Computed values

## zirconium gallium germanide (ZrGaGe) [Cmcm]
r²SCAN results
volume-normalized absorption cross section of a small nanosphere in water (400–700 nm): 9.5 μm²/μm³
volume-normalized absorption cross section of a small nanosphere in water (700–1350 nm): 6.0 μm²/μm³

## manganese ruthenium germanide (Mn2RuGe) [F-43m]
r²SCAN results
number of electrons in occupied 3d states per Mn atom: 5.7
centre of gravity of the occupied Mn 3d states with respect to the Fermi energy: -3.08 eV
number of electrons in occupied 4d states per Ru atom: 7.6
centre of gravity of the occupied Ru 4d states with respect to the Fermi energy: -2.84 eV
number of electrons in occupied 4s states per Ge atom: 1.4
centre of gravity of the occupied Ge 4s states with respect to the Fermi energy: -10.13 eV

## intermetallic CuInSn [P21/m]
HSE06 results
calculated band gap: 0.00 eV

## bismuth tin sulfide (Bi2SnS4) [C2/m]
r2SCAN+rVV10 results
E(VB) − E(VB−1): 0.03 eV

## intermetallic Zr5Zn2Bi [I4/mcm]
r²SCAN results
average net Bader charge per Zr atom: 0.98 e
average net Bader charge per Zn atom: -1.57 e
average net Bader charge per Bi atom: -1.78 e

## intermetallic Ba6Sr3Mg [P21/m]
r²SCAN results
rigidity modulus: 5.8 GPa
modulus of elasticity: 14.5 GPa
Poisson's ratio σ: 0.26
D_calc: 3.21 g/cm^3
modulus of hydrostatic compression: 10.1 GPa
A^U: 0.47

## yttrium scandium nickel silicide (YScNi2Si4) [Amm2]
r²SCAN results
real dielectric function ε1(633 nm): 5.9
imaginary relative permittivity (2nk) at 633 nm: 17

## intermetallic CaMg6Ga [Amm2]
r²SCAN results
L* (CIELAB colour): 93
CIELAB a* (+ red, − green): -1
colour coordinate b*: 2
C*ab: 2

## intermetallic Mg5In2Ga2 [Cmce]
r²SCAN results
shortest Ga–Ga distance: 2.50 Å
first-neighbor distance r(Mg–Ga): 2.69 Å
first-neighbor distance r(Mg–In): 3.03 Å

## intermetallic Ti12CuIn3 [P4/mmm]
r²SCAN results
d(log moment)/d(log volume): 1.70
modulus of hydrostatic compression: 103 GPa

## Ca3BiP [Pm-3m]
HSE06 results
calculated smallest direct band-gap energy Eg,dir: 0.62 eV
calculated band gap in the presence of spin-orbit coupling: 0.16 eV
calculated minimum vertical band gap in the presence of SOC: 0.16 eV

## zirconium niobium nitride (Zr3NbN) [Pm-3m]
r²SCAN results
first-neighbor distance r(Zr–N): 2.25 Å
first-neighbor distance r(Zr–Nb): 3.18 Å